HSE gives CsRbNpBr6 in P-31c a theoretical bandgap energy of 2.95 eV. GW (G0W0@r²SCAN) gives MnCr2S4 in C2/m a theoretical bandgap energy of 1.68 eV. HSE predicts that ZrPS in P4/nmm has a theoretical bandgap energy of 0.00 eV. r²SCAN predicts that Mo$_{4}$Cr in I4/m has a theoretical bandgap energy of 0.00 eV. HSE predicts that NaAcMo$_{2}$O$_{8}$ in I$\bar{4}$ has a theoretical bandgap energy of 5.17 eV. HSE predicts that InAl$_{2}$Sb$_{3}$ in Cc has a theoretical bandgap energy of 1.62 eV. HSE predicts that C$_{2}$H$_{8}$NO$_{3}$P in P2$_{1}$2$_{1}$2$_{1}$ has a theoretical bandgap energy of 7.50 eV. HSE gives Fr$_{2}$K$_{5}$O$_{2}$Br$_{3}$ in I4/mmm a theoretical bandgap energy of 2.16 eV. HSE predicts that C$_{22}$H$_{28}$I$_{2}$N$_{4}$Ni in P$\bar{1}$ has a theoretical bandgap energy of 3.98 eV. HSE predicts that La$_{2}$ZnSe$_{4}$ in P2$_{1}$/m has a theoretical bandgap energy of 0.89 eV. In experiments on La2ZnSe4 (phase not stated), the band gap is 1.86 eV. HSE gives CsCl-type TlCl a theoretical bandgap energy of 2.73 eV. Measurements on it find a band gap of 3.22 eV (indirect). HSE gives Na3PuO4 in Cmmm a theoretical bandgap energy of 3.14 eV.